Computed values

compound & case & functional & remark & E_seg at the most favorable segregation site, relative to a substitutional site in bulk Rh (negative if bound) [eV] \\
\hline
silver at the coincidence interface of rhodium (111) with silicon-terminated 3C-SiC(111) & 0.75 nm² of interface per solute atom, surface cell ratio 4:3, relative rotation 30°, residual SiC strain 0.7% / 0.7% & DFT-r2SCAN & not checked against measurements; an idealized interface, with no sites tried inside the SiC & -0.37 \\
Mg at the Σ9 (114)[1-10] symmetric tilt grain boundary in fcc Rh & one solute atom per 1.23 nm² & DFT-PBEsol & the same calculation in r2SCAN missed its lab check & -0.70 \\
nickel at the coherent heterophase boundary joining the (111) plane of rhodium to the (0001) plane of ruthenium & solute coverage 1 atom per 0.75 nm², 1:1 coincidence cell, 0° rotation, Ru strained -0.6% and -0.6% & DFT-r2SCAN & not checked against measurements; an idealized interface, with no sites tried inside the Ru & -0.01 \\